Calculated properties

Q: What does GW (G0W0@PBE) give for trigonal Al$_{2}$CS (space group P3m1)?
A: The calculated band gap is 2.42 eV.

Task: estimate the GGA-PBEsol result for monoclinic BiInSc$_{2}$O$_{6}$ (space group Cm).
Answer: calculated band gap 2.39 eV